First-principles data

compound & space group & system & theory & result \\
\hline
AgAu$_2$Sn & #25 & on the lattice of AgCu2Sn & GGA-PBEsol & density of states within about 0.2 eV of the Fermi level 0.242 states/eV per atom \\
Gd$_3$AlC & #221 & +0.5% biaxial strain in the (001) plane & revPBE & density of states within about 0.2 eV of the Fermi level 0.515 states/eV per atom; spin polarisation near the Fermi level -26.76 %; largest spin moment on one atom 7.210 μB \\
W$_4$Se$_3$Te$_5$ & #6 & +1% biaxial strain in the (001) plane & r2SCAN+D3(BJ) & volume 24.4 Å³ per atom \\
AlNbO4 & P-4m2 & - & HSE06@PBE & calculated smallest direct gap 4.322 eV \\